First-principles data

[RPA@PBEsol//rev-vdW-DF2] RhSi (Pnma) (remark: not checked against measurements): energy of formation = -0.80 eV per atom [experiment: RhSi (P213): formation enthalpy -122.17 kJ/mol]
[r²SCAN + T-matrix and Boltzmann transport] ZnInGaO4 (R3m, #160), Fe replacing In, ordered model, charge +2, 3 unpaired electrons, no free-carrier scattering, 1e20 defects/cm³, averaged over directions (remark: this method missed its lab check on dopants that give free carriers; the defect's scattering is probably a little low; leaves out scattering by the defect's spin or reorientation; the change in the bonds probably reaches beyond the atoms calculated; the real, disordered material conducts heat much less well; probably a little high, from the phonon mesh): reduction of the lattice thermal conductivity at 300 K = 19 %, added thermal resistivity at 300 K = 9.6 m K/kW
[r2SCAN meta-GGA] amorphous oxide with a metal composition of In:Ga:Zn = 1:3:6, Ga atom (bonded to 4 O; 2.83 Å from the defect) at an O vacancy (charge +2; the missing O was bonded to 1 Ga and 3 Zn; nearest metals Zn at 2.0 Å, Zn at 2.5 Å, Zn at 2.7 Å, Ga at 2.8 Å and Ga at 3.1 Å) (remark: not checked against measurements; a learned potential made the glass; includes a lasting rearrangement of the glass; without the cell's charged background, about 0.2 eV higher per unit of positive charge; with the core hole its sign may differ): initial-state Ga 1s binding-energy shift (relative to its element's mean in the defect-free film) = 0.51 eV, initial-state Ga 1s binding-energy shift (relative to the same atom without the defect) = 0.47 eV
[CCSD(T)//ωB97X-D3(BJ)] the gas-phase dissociative ionization e⁻ + RhOF2 → RhOF⁺ + F + 2 e⁻ (remark: not checked against measurements; some of this molecule's thresholds have a large triples correction): thermochemical threshold energy at 0 K = 13.58 eV
[rev-vdW-DF2] bare monoclinic HfO2(-111), ordered monolayer of the thiol C11H25NS (R-SH → RS* + H*, R = 11-aminoundecyl, H* on a surface anion), 4.58 molecules per nm², 2 per cell (remark: this kind of calculation missed its lab check; such tilts were far too large; protons moved, so the layer isn't quite the equation's product): mean tilt of the tails from the surface normal = 41.5 degrees
[ωB97M-V//ωB97X-D3(BJ)] the gas-phase ion-pair formation e⁻ + CrO2Cl → CrO2⁺ + Cl⁻ + e⁻ (remark: not checked against measurements; the double hybrid and the other functionals disagree): thermochemical threshold energy at 0 K = 9.75 eV
[rev-vdW-DF2] CH3CHCHC adsorbed on the Al/Rh-terminated RhAl(110) surface: net Bader charge on the adsorbate = -0.87 e, work function change on adsorption (one adsorbate per 1.01 nm²) = -0.60 eV, highest harmonic wavenumber of the adsorbate = 3017 cm-1
[B2GP-PLYP-D3(BJ)//ωB97X-D3(BJ)] gas-phase dissociative electron attachment e⁻ + AlMe3(NMe3) → AlMe2(NMe3)⁻ + CH3 (remark: not checked against measurements): thermochemical threshold energy at 0 K = 3.59 eV